DFT results

Q: What does r²SCAN+rVV10 give for a ferroelectric Pca2_1 HfO2(001) film sandwiched between Mo(110) electrodes under short-circuit conditions (8 cation planes thick, bcc Mo strained to fit the film, abrupt single-domain model, polarization counted from cubic fluorite, polarized from bottom to top, with one O moved from the film's outermost layer into the electrode at the top interface, one per 79 Å², neutral cell, planes counted from the interface that the polarization points away from) (remark: not checked against measurements)?
A: The mean net Bader charge on the cations of cation layer 1 is 2.44 e, the mean net Bader charge on the cations of cation layer 2 is 2.66 e, the mean net Bader charge on the cations of cation layer 3 is 2.66 e, the mean net Bader charge on the cations of cation layer 4 is 2.66 e, the mean net Bader charge on the cations of cation layer 5 is 2.66 e and the mean net Bader charge on the cations of cation layer 6 is 2.66 e.

Task: estimate the TASK result for extra O atom at an interstitial site near the amorphous ZrO2/amorphous Al2O3 interface (in a-Al2O3 2.7 Å from interface 1, nearest neighbours 1 Al + 1 O when q = +2, 2 Al + 1 Zr when q = -2) (remark: one site in one model; shallow levels aren't counted; its depth differs with its charge).
Answer: lowest-formation-energy charge state with the Fermi level at the valence band edge of amorphous ZrO2 2 e and thermodynamically stable charge state for E_F at the a-ZrO2 CBM -2 e

Task: estimate the HSE06 on r²SCAN geometries result for an O atom (bonded to 2 In and 2 Zn at 1.96 to 2.20 Å) in amorphous In-Ga-Zn-O (In:Ga:Zn = 2:1:3) (quenched sample no. 5, free of defects) (remark: such values missed their lab check; a learned potential made the glass).
Answer: C_Q(¹⁷O) -2.52 MHz

Task: estimate the r²SCAN+rVV10//rev-vdW-DF2 result for the reaction Al(N(CH3)2)2(Cp)* → Al(N(CH3)2)(Cp)* + N(CH3)2* on Al-terminated Ni2Al3(10-11) (remark: the same calculation in rev-vdW-DF2 missed its lab check).
Answer: apparent activation energy relative to the gas-phase reactant -2.53 eV

Task: estimate the ωB97M-V/SMD//B3LYP-D4 result for HF-induced Hf–O bond scission in Hf(OSiH3)2(OH)-OSiH3 (a cluster representing hafnium silicate) in water (with 3 extra explicit water molecules and 1 M etchant, route where the new group first attaches to the metal) (remark: this method missed its lab check; includes the metal's uptake of water; the metal may hold too few waters; forms with a further bridge, which can be much lower, were left out).
Answer: relative free energy of the product complex (PC) at 25 °C, with the sum of the isolated reactants set to zero -69.5 kJ mol⁻¹

Task: estimate the TASK result for a V_As defect in the vicinity of the interface between HfO2 and the In-terminated (001) surface of InAs (8.1 Å into the InAs from interface 1, the upper cation-terminated (001) face of InAs against HfO2, site bonded to 4 In) (remark: one site in one model; one charge is only metastable; includes a wider rearrangement of the stack; not converged with the cell's size; the same calculation in HSE06 missed its lab check).
Answer: ε(-1/-3) − E_VBM, InAs 1.16 eV and ε(-2/-3) − E_VBM, InAs 1.03 eV

Task: estimate the r²SCAN+rVV10 result for an isolated Co adatom on the bare NiAl(110) surface.
Answer: shortest interatomic distance to Ni at the top of the lowest hopping barrier 2.22 Å, saddle-point height over the outermost atom of the clean surface, lowest-energy hopping path 1.69 Å, Bader charge at the saddle point of the lowest-barrier hop -0.24 e and adatom spin moment magnitude (Hirshfeld) at the lowest-barrier hopping saddle point 2.03 μ_B

Q: What does LAK on r²SCAN geometries give for an O atom (bonded to 4 In; 3.92 Å from the defect) at interstitial H (charge -1; as a hydroxyl; nearest metals In at 2.6 Å, In at 2.7 Å, In at 2.7 Å, In at 2.9 Å and In at 3.5 Å) in amorphous In2O3 (remark: such values missed their lab check; a learned potential made the glass; it may ionize in a larger cell; metals trap two of the electrons, and in HSE06 such forms are almost never as stable as charge +1; includes a lasting rearrangement of the glass)?
A: The C_Q(¹⁷O) is 2.97 MHz.

Task: estimate the HSE06 on r²SCAN geometries result for an O atom (bonded to 1 Ga and 2 Zn at 1.83 to 1.96 Å) in amorphous oxide of Ga and Zn in the atomic ratio 1:2 (quenched sample no. 3, free of defects) (remark: such values missed their lab check; a learned potential made the glass).
Answer: C_Q(¹⁷O) 4.55 MHz

Task: estimate the HSE06-D3(BJ)//r²SCAN+rVV10 with a ωB97M-V cluster correction result for the etch step (*N)SiF3 + COF2(g) → *N(COF) + SiF4(g) (COF2 breaking the last Si-N back bond; once the site has reacted with 2 HF) on β-Si3N4(0001) with 6.0 F and 6.0 NH per nm² (1.50 nm² cell) (remark: not checked against measurements; a better way to the gas may need less).
Answer: E_des of the gaseous product 0.33 eV

Task: estimate the harmonic transition-state theory on r²SCAN+rVV10//rev-vdW-DF2 result for the reaction MoO2I2* + BH2* → MoO2I* + BH2I* on Mo(111) (remark: the same calculation in rev-vdW-DF2 missed its lab check on barriers; a bond is so stretched that an adsorbate may be little more than its pieces; the path's real top is probably higher; only an estimate, as no saddle converged).
Answer: log10(k_f/s⁻¹) at 200 °C, per site at unit coverages -28.9, log10(k_f/s⁻¹) at 300 °C, per site at unit coverages -21.2 and log10(k_f/s⁻¹) at 400 °C, per site at unit coverages -15.8

Q: What does r²SCAN+rVV10 give for fluorinated anatase TiO2(101), with 5.2 terminal F and 5.2 bridging F per nm², after replacing 1.7 O per nm² by 2 F each (1.16 nm² cell) (remark: a rebuilt layer, which a real surface needn't reach)?
A: The ⟨q_Bader⟩, added F, CN_Ti = 2 is -0.70 e and the mean length of the F-Ti bonds formed by added F with Ti coordination number 2 is 1.977 Å.